Simulation summary

N,N'-dimethyl-2,4-pentanediimine (enamine) adsorbed on α-cristobalite SiO2(101) with 4.9 single silanols per nm² (molecular adsorption, coverage 0.61 nm⁻²) was studied in RPBE-D3//r²SCAN+rVV10 (remark: the same calculation in r2SCAN+rVV10 missed its lab check; at best metastable, as a reacted form is lower in r2SCAN+rVV10), where its adsorption energy, defined as E(adsorbate/surface) − E(surface) − E(free adsorbate) equals -1.08 eV.

Within rev-vdW-DF2//r²SCAN+rVV10, SiMe3(NMe2) adsorbed on Si(111), with one CH3 on each top Si atom (coverage 0.87 per nm², intact) (remark: not checked against measurements) is found to have an adsorption energy, defined as E(adsorbate/surface) − E(surface) − E(free adsorbate) of -0.40 eV.

Within optB88-vdW//rev-vdW-DF2, HI adsorbed on the N/Ti-terminated TiN(100) surface (remark: the same calculation in rev-vdW-DF2 missed its lab check) is found to have an energy of adsorption (negative = exothermic) of -0.43 eV.

imidazole adsorbed on bare Ru(0001) (molecular adsorption, coverage 0.99 nm⁻²) was studied in vdW-DF2 (remark: the same calculation in r2SCAN+rVV10 missed its lab check), where its adsorption energy, defined as E(adsorbate/surface) − E(surface) − E(free adsorbate) equals -1.08 eV.

Within RPBE//rev-vdW-DF2, SiH4 adsorbed on Mo(110) already carrying 10.7 O adatoms per square nanometre (lateral cell area: 1.12 nm²) (remark: the same calculation in rev-vdW-DF2 missed its lab check on clean surfaces; an adsorbed state may be short-lived; it may split as it lands; the layer has a lower arrangement that the search missed) is found to have an energy of adsorption (negative = exothermic) of -0.10 eV.

Within HSE06-D3//r²SCAN+rVV10, H2S on unterminated 4H-SiC(11-20) (molecular adsorption, coverage 0.93 nm⁻²) (remark: the same calculation in r2SCAN+rVV10 missed its lab check; at best metastable, as a reacted form is lower in r2SCAN+rVV10) is found to have an adsorption energy, defined as E(adsorbate/surface) − E(surface) − E(free adsorbate) of -1.30 eV.

GeCl4 on an unpassivated Ge(100) wafer surface, p(2×2) with buckled dimers (molecular adsorption, coverage 0.78 nm⁻²) was studied in RPBE-D3//r²SCAN+rVV10 (remark: the same calculation in r2SCAN+rVV10 missed its lab check; at best metastable, as a reacted form is lower in r2SCAN+rVV10), where its adsorption energy, defined as E(adsorbate/surface) − E(surface) − E(free adsorbate) equals -0.41 eV.

Within rev-vdW-DF2//r²SCAN+rVV10, O2(ads) on Si0.5Ge0.5(100)-(2×1)-H, with two H per dimer, one on each atom (molecular adsorption, coverage 0.82 nm⁻²) (remark: not checked against measurements; one random arrangement of the alloy; at best metastable, as a reacted form is lower in r2SCAN+rVV10; a bond of the surface opens) is found to have an adsorption energy, defined as E(adsorbate/surface) − E(surface) − E(free adsorbate) of -0.33 eV.

Within optB88-vdW//rev-vdW-DF2, adsorbed CH3CHCH2 on Si-terminated NbSi2(10-12) (remark: the same calculation in rev-vdW-DF2 missed its lab check) is found to have an energy of adsorption (negative = exothermic) of -1.05 eV and an E_form using CH4 gas and H2 gas as references of 1.76 eV.

N2H4 on am-Al2O3 with a surface OH concentration of 7.2×10¹⁴ cm⁻² (molecular adsorption, coverage 0.90 nm⁻²) was studied in rev-vdW-DF2//r²SCAN+rVV10 (remark: not checked against measurements; one small patch, and a learned potential made the glass; the surface is metastable, as it has a lower form), where its adsorption energy, defined as E(adsorbate/surface) − E(surface) − E(free adsorbate) equals -1.40 eV.

HN(CH3)2 on Mo/N-terminated β-Mo2N(001) was studied in rev-vdW-DF2 (remark: this method missed its lab check), where its energy of adsorption (negative = exothermic) equals -1.51 eV and its formation energy relative to CH4(g), NH3(g) and H2(g) equals 0.38 eV.

CH3 adsorbed on Rh(111) already carrying 6.0 Cl adatoms per square nanometre (lateral cell area: 1.01 nm²) was studied in optB88-vdW//rev-vdW-DF2 (remark: the same calculation in rev-vdW-DF2 missed its lab check on clean surfaces), where its energy of adsorption (negative = exothermic) equals -2.06 eV and its change in adsorption energy relative to the clean surface (positive = weaker binding) equals -0.07 eV.

Co(CO)3(NO) adsorbed on the clean anatase TiO2(101) surface (molecular adsorption, coverage 0.86 nm⁻²) was studied in r²SCAN+rVV10 (remark: not checked against measurements), where its adsorption energy, defined as E(adsorbate/surface) − E(surface) − E(free adsorbate) equals -0.76 eV.

Within rev-vdW-DF2, BCl3 adsorbed on Ir(111), with a quarter layer of O in fcc hollows (2×2) (coverage 0.98 per nm², intact) (remark: not checked against measurements; partly dissociated, with a bond stretched by over 18%; a bond of the surface opens) is found to have an adsorption energy, defined as E(adsorbate/surface) − E(surface) − E(free adsorbate) of -1.93 eV.

Al(CH3CH(CH2)CH3)3 adsorbed on Al-terminated θ-CuAl2(001) precovered with 15.9 Al per nm² (1.83 nm² cell) was studied in RPBE//rev-vdW-DF2 (remark: the same calculation in rev-vdW-DF2 missed its lab check on clean surfaces; the surface itself rearranges; a bond is so stretched that an adsorbate may be little more than its pieces; an adsorbed state may be short-lived), where its energy of adsorption (negative = exothermic) equals 0.31 eV.

HCHO adsorbed on the Co/Si-terminated CoSi2(110) surface was studied in rev-vdW-DF2 (remark: this method missed its lab check), where its energy of adsorption (negative = exothermic) equals -1.95 eV and its formation energy relative to CH4(g), H2O(g) and H2(g) equals 0.39 eV.